We ran WC on the (11-20) surface of MnZnO2 (P-6m2) (5.3 Å film) (remark: not the ground state) and found that its magnetization M is 1.22 μB per atom.
We ran PBE+D3(BJ) on a neutral tellurium interstitial in rhombohedral BiSbSTe2 (R3m) (35 atoms/cell) and found that its calculated gap between the highest occupied and lowest unoccupied levels is 0.151 eV.
We ran r2SCAN+D3(BJ)-ATM on a neutral O vacancy (4-fold site) in KLiTa2O6 (R3) (30-atom cell, from the pure elements) (remark: doubtful: it includes the strain energy of another functional's geometry) and found that its defect formation enthalpy ΔHf is 6.62 eV.
When the (110) surface plane of tetragonal Ti2CN (P4/mmm) (4.2 Å thick film) is calculated with DFT-PBE, the DOS within ~0.2 eV of EF is 0.378 states/eV per atom.
When B substituting for Si (site 1 of 3) in Si3C (Imm2) (3.33% B) is calculated with r2SCAN+D3(BJ)-ATM, the DOS within ~0.4 eV of EF is 0.092 states/eV per atom.
When a sheet of In5GaSe6 is calculated with PBE+rVV10L (remark: doubtful), the ionisation energy is 5.91 eV.
When silver at the molybdenum position in cubic TaWMo2 (Fm-3m) (1 out of 16) is calculated with MACE-MPA-0 (machine-learned potential), the energy of substitution is 2.03 eV.
We ran DFT (LDA) on monoclinic ZrTiSe2Te2 (P2/m) (ε_biaxial = -0.8%, strain plane (001) in the ordered-cell basis) and found that its DOS within ~0.4 eV of EF is 0.358 states/eV per atom.
We ran DFT-PBE on gallium at the cobalt position (4-fold site) in tetragonal cobalt(II,III) sulfide (I4_1/amd) (1 out of 12) and found that its energy of substitution is -0.12 eV.
When tetragonal NaAgLi2S2 (P-4m2) is calculated with SCAN, the calculated bandgap energy is 2.04 eV.
When trigonal TiSnS3Se (P3m1) is calculated with r2SCAN+rVV10, the calculated maximum bandgap in the neighbourhood of the Fermi energy is 0.318 eV and the calculated gap between the highest occupied and lowest unoccupied levels is 0.318 eV.
We ran revPBE on a neutral tungsten monovacancy in a sheet of tungsten(IV) sulfide (36 atoms/cell) and found that its ionisation energy is 5.55 eV.